At the DFT-HSE06 level, Si on O's site in B-Ta2O5 [C2/c] (on the 4e site with 2 Ta neighbours at a mean 1.91 Å, with the pure elements as reservoirs) (remark: not converged with the cell's size; not checked against measurements) shows a formation energy at the VBM for charge state +1 of 3.42 eV.
At the r2SCAN+rVV10 with HSE06 band edges level, N on Te's site in 2H-MoTe2 [P63/mmc] (in the growth that favours it most, with chemical potentials relative to the elements of -1.03 eV for N and -0.35 eV for Te) (remark: not checked against measurements) shows a formation energy at the VBM for charge state 0 of 1.88 eV, a formation energy at the VBM for charge state -1 of 2.23 eV and a formation energy for EF in the middle of the band gap of 1.63 eV.
At the r2SCAN with HSE06 band edges level, a sulfur substitutional on fluorine in cubic calcium difluoride (in the growth that favours it most, with chemical potentials relative to the elements of 0 eV for S and -3.91 eV for F) (remark: an unsure finite-size correction; not checked against measurements) shows a formation energy at the VBM for charge state +5 of -7.20 eV, a formation energy at the VBM for charge state +4 of -6.05 eV and a formation energy at the VBM for charge state +3 of -5.12 eV.
According to r2SCAN with HSE06 band edges, a zinc substitutional on zirconium in zirconium oxide (ZrO2) [P42/nmc] (in the growth that favours it most, with chemical potentials relative to the elements of -2.18 eV for Zn and -8.96 eV for Zr) (remark: not checked against measurements) has a formation energy at the VBM for charge state +3 of 0.29 eV, a formation energy at the VBM for charge state +2 of 1.28 eV, a formation energy at the VBM for charge state +1 of 2.26 eV, a formation energy at the VBM for charge state 0 of 3.15 eV, a formation energy at the VBM for charge state -1 of 5.08 eV and a formation energy at the VBM for charge state -2 of 6.15 eV.
At the r2SCAN with HSE06 band edges level, a hydrogen substitutional on oxygen in alpha-niobium(IV) oxide [I41/a] (on the 16f site with 3 Nb neighbours at a mean 2.04 Å, in the growth that favours it most, with chemical potentials relative to the elements of -0.71 eV for H and -3.82 eV for O) (remark: a lower state may be missing; not checked against measurements) shows a formation energy at the VBM for charge state +1 of 0.56 eV and a formation energy for EF in the middle of the band gap of 1.31 eV.
At the r2SCAN+rVV10 with HSE06 band edges level, Ir on Ge's site in α-GeTe [R3m] (in the growth that favours it most, with chemical potentials relative to the elements of -1.45 eV for Ir and -0.08 eV for Ge) (remark: a lower state may be missing; not checked against measurements) shows a formation energy at the VBM for charge state 0 of 2.57 eV and a formation energy at the VBM for charge state -1 of 2.79 eV.
At the r2SCAN+rVV10 with HSE06 band edges level, an iodine substitutional on tellurium in zinc-blende ZnTe (in the growth that favours it most, with chemical potentials relative to the elements of -1.06 eV for I and -1.07 eV for Te) (remark: not checked against measurements) shows a formation energy at the VBM for charge state +1 of -0.47 eV, a formation energy at the VBM for charge state -1 of 3.71 eV and a formation energy for EF in the middle of the band gap of 0.69 eV.
According to r2SCAN with HSE06 band edges, interstitial silicon in cubic scandium(III) oxide (in the growth that favours it most, with chemical potentials relative to the elements of 0 eV for Si) (remark: a lower state may be missing; not checked against measurements) has a formation energy at the VBM for charge state +2 of -3.17 eV, a formation energy at the VBM for charge state +1 of 1.78 eV, a formation energy at the VBM for charge state 0 of 5.75 eV, a formation energy at the VBM for charge state -1 of 10.53 eV and a formation energy at the VBM for charge state -2 of 15.37 eV.
At the r2SCAN with HSE06 band edges level, Si on Mg's site in rutile MgF2 [P42/mnm] (in the growth that favours it most, with chemical potentials relative to the elements of 0 eV for Si and -2.82 eV for Mg) (remark: not checked against measurements) shows a formation energy at the VBM for charge state +1 of -2.17 eV and a formation energy at the VBM for charge state 0 of 3.88 eV.
According to r2SCAN with HSE06 band edges, interstitial molybdenum in ordered PbZr0.5Ti0.5O3 [R3m] (in the growth that favours it most, with chemical potentials relative to the elements of -1.9 eV for Mo) (remark: a lower state may be missing; an unsure finite-size correction; not checked against measurements) has a formation energy at the VBM for charge state +6 of -7.45 eV.
At the r2SCAN with HSE06 band edges level, a germanium substitutional in carbon (C) [Fd-3m] (in the growth that favours it most, with chemical potentials relative to the elements of 0 eV for Ge and 0.12 eV for C) (remark: not converged with the cell's size; the defect may not keep this charge in a larger cell; not checked against measurements) shows a formation energy at the VBM for charge state +1 of 7.21 eV.
According to r2SCAN with HSE06 band edges + a polaron self-interaction correction, a sodium substitutional on zirconium in ordered Hf0.5Zr0.5O2 [P21] (an ordered alloy, in the growth that favours it most, with chemical potentials relative to the elements of -2.29 eV for Na and -9.04 eV for Zr) (remark: not checked against measurements) has a formation energy at the VBM for charge state -2 of 7.31 eV.
According to r2SCAN+rVV10 with HSE06 band edges, an antimony substitutional on sulfur in wurtzite cadmium(II) sulfide (in the growth that favours it most, with chemical potentials relative to the elements of -0.16 eV for Sb and -1.57 eV for S) (remark: an unsure finite-size correction; not checked against measurements) has a formation energy at the VBM for charge state +3 of 0.07 eV.
At the r2SCAN with HSE06 band edges level, a sulfur substitutional on nitrogen in w-aluminium nitride (in the growth that favours it most, with chemical potentials relative to the elements of -2.07 eV for S and -3.26 eV for N) (remark: not converged with the cell's size; not checked against measurements) shows a formation energy at the VBM for charge state +1 of -1.66 eV and a formation energy for EF in the middle of the band gap of 1.14 eV.
At the r2SCAN+rVV10 with HSE06 band edges + a hydrogenic model with r2SCAN's band mass level, Na on Ge's site in alpha-GeSe [Pnma] (in the growth that favours it most, with chemical potentials relative to the elements of -2.1 eV for Na and 0 eV for Ge) (remark: not checked against measurements) shows a formation energy at the VBM for charge state 0 of 0.97 eV.
At the r2SCAN+rVV10 with HSE06 band edges level, interstitial ruthenium in trigonal tellurium [P3121] (in the growth that favours it most, with chemical potentials relative to the elements of -1.24 eV for Ru) (remark: an unsure finite-size correction; a lower state may be missing; the defect may not keep this charge in a larger cell; not checked against measurements) shows a formation energy at the VBM for charge state -2 of 4.09 eV.
At the r2SCAN with HSE06 band edges level, a carbon substitutional on niobium in ferroelectric LN (in the growth that favours it most, with chemical potentials relative to the elements of -2.35 eV for C and -7.45 eV for Nb) (remark: not checked against measurements) shows a formation energy at the VBM for charge state +3 of -1.66 eV, a formation energy at the VBM for charge state +2 of 0.01 eV, a formation energy at the VBM for charge state +1 of 2.03 eV, a formation energy at the VBM for charge state -1 of 4.53 eV and a formation energy for EF in the middle of the band gap of 2.02 eV.
According to r2SCAN with HSE06 band edges, interstitial platinum in tetragonal rutile stannic oxide (in the growth that favours it most, with chemical potentials relative to the elements of 0 eV for Pt) (remark: a lower state may be missing; not checked against measurements) has a formation energy at the VBM for charge state +2 of 0.41 eV.
At the r2SCAN with HSE06 band edges level, a fluorine substitutional in diamond cubic elemental silicon (in the growth that favours it most, with chemical potentials relative to the elements of -4.24 eV for F and 0 eV for Si) (remark: an unsure finite-size correction; not checked against measurements) shows a formation energy at the VBM for charge state -3 of 8.33 eV.
According to r2SCAN with HSE06 band edges, a germanium substitutional on gallium in ordered Ga0.125Al0.875N [Cm] (an ordered alloy, in the growth that favours it most, with chemical potentials relative to the elements of 0 eV for Ge and -0.27 eV for Ga) (remark: not checked against measurements) has a formation energy at the VBM for charge state +1 of -1.98 eV, a formation energy at the VBM for charge state -1 of 7.52 eV, a formation energy at the VBM for charge state -2 of 13.38 eV and a formation energy for EF in the middle of the band gap of 0.63 eV.
At the r2SCAN with HSE06 band edges level, a chromium substitutional on aluminum in YAl3N4 [Cm] (an ordered alloy, on the 2a site with 4 N neighbours at a mean 1.95 Å, in the growth that favours it most, with chemical potentials relative to the elements of 0 eV for Cr and -1.51 eV for Al) (remark: the host itself is unstable; the chemical potentials are unsure; not checked against measurements) shows a formation energy at the VBM for charge state +2 of -1.94 eV, a formation energy at the VBM for charge state +1 of -1.20 eV, a formation energy at the VBM for charge state 0 of 0.90 eV, a formation energy at the VBM for charge state -1 of 3.94 eV, a formation energy at the VBM for charge state -2 of 7.86 eV and a formation energy for EF in the middle of the band gap of 0.65 eV.
According to r2SCAN with HSE06 band edges, a sulfur substitutional on oxygen in IGZO (ZnInGaO4) [R3m] (on the 3a site with 1 Ga + 3 Zn neighbours at a mean 1.98 Å, in the growth that favours it most, with chemical potentials relative to the elements of -0.54 eV for S and -1.85 eV for O) (remark: an unsure finite-size correction; not checked against measurements) has a formation energy at the VBM for charge state +5 of -2.95 eV, a formation energy at the VBM for charge state +4 of -2.09 eV and a formation energy at the VBM for charge state +3 of -0.95 eV.
At the r2SCAN with HSE06 band edges level, interstitial sodium in B20 ruthenium monosilicide (in the growth that favours it most, with chemical potentials relative to the elements of 0 eV for Na) (remark: an unsure finite-size correction; a lower state may be missing; not checked against measurements) shows a formation energy at the VBM for charge state +1 of 6.50 eV.
According to r2SCAN+rVV10 with HSE06 band edges, an indium substitutional on molybdenum in 2H-molybdenum(IV) selenide (in the growth that favours it most, with chemical potentials relative to the elements of -1.68 eV for In and -2.27 eV for Mo) (remark: not checked against measurements) has a formation energy at the VBM for charge state 0 of 3.65 eV, a formation energy at the VBM for charge state -1 of 4.17 eV, a formation energy at the VBM for charge state -2 of 5.28 eV, a formation energy at the VBM for charge state -3 of 6.68 eV and a formation energy for EF in the middle of the band gap of 3.48 eV.
At the r2SCAN with HSE06 band edges level, a nickel substitutional on gallium in zinc-blende gallium(III) phosphide (in the growth that favours it most, with chemical potentials relative to the elements of -0.66 eV for Ni and -0.74 eV for Ga) (remark: not checked against measurements) shows a formation energy at the VBM for charge state 0 of 1.63 eV, a formation energy at the VBM for charge state -1 of 2.29 eV, a formation energy at the VBM for charge state -2 of 3.91 eV, a formation energy at the VBM for charge state -3 of 6.14 eV and a formation energy for EF in the middle of the band gap of 1.16 eV.
According to r2SCAN with HSE06 band edges, interstitial phosphorus in wurtzite gallium(III) nitride [P63mc] (in the growth that favours it most, with chemical potentials relative to the elements of -0.78 eV for P) (remark: a lower state may be missing; an unsure finite-size correction; not checked against measurements) has a formation energy at the VBM for charge state +4 of 2.03 eV and a formation energy at the VBM for charge state +3 of 2.74 eV.
According to r2SCAN with HSE06 band edges, interstitial chromium in wurtzite indium(III) nitride [P63mc] (with chemical potentials relative to the elements of -1.55 eV for Cr) (remark: an unsure finite-size correction; a lower state may be missing; not checked against measurements) has a formation energy at the VBM for charge state +4 of 0.58 eV, a formation energy at the VBM for charge state +3 of 0.52 eV and a formation energy for EF in the middle of the band gap of 1.53 eV.
At the r2SCAN+rVV10 with HSE06 band edges + a hydrogenic model with r2SCAN's band mass level, interstitial fluorine in cubic indium(III) arsenide [F-43m] (in the growth that favours it most, with chemical potentials relative to the elements of -3.54 eV for F) (remark: a lower state may be missing; not checked against measurements) shows a formation energy at the VBM for charge state 0 of 1.23 eV.
According to r2SCAN+rVV10 with HSE06 band edges, a zirconium substitutional on indium in zinc-blende indium(III) phosphide [F-43m] (in the growth that favours it most, with chemical potentials relative to the elements of -2.97 eV for Zr and -0.51 eV for In) (remark: not checked against measurements) has a formation energy at the VBM for charge state +1 of 1.08 eV, a formation energy at the VBM for charge state -1 of 4.40 eV and a formation energy for EF in the middle of the band gap of 1.79 eV.
At the r2SCAN+rVV10 with HSE06 band edges + a hydrogenic model with r2SCAN's band mass level, interstitial lithium in 2H-tungsten(IV) selenide [P63/mmc] (in the growth that favours it most, with chemical potentials relative to the elements of -1.67 eV for Li) (remark: a lower state may be missing; not checked against measurements) shows a formation energy at the VBM for charge state 0 of 1.75 eV.
According to r2SCAN with HSE06 band edges, interstitial phosphorus in ordered Sc0.125Al0.875N [Cm] (an ordered alloy, in the growth that favours it most, with chemical potentials relative to the elements of -0.12 eV for P) (remark: a lower state may be missing; not converged with the cell's size; the host itself is unstable; the chemical potentials are unsure; not checked against measurements) has a formation energy at the VBM for charge state -2 of 15.13 eV.
According to r2SCAN with HSE06 band edges + a hydrogenic model with r2SCAN's band mass, a boron substitutional on zinc in dizinc stannate (Zn2SnO4) [P4122] (on the 4a site with 6 O neighbours at a mean 2.13 Å, in the growth that favours it most, with chemical potentials relative to the elements of -2.44 eV for B and -0.48 eV for Zn) (remark: not checked against measurements) has a formation energy at the VBM for charge state 0 of 1.99 eV.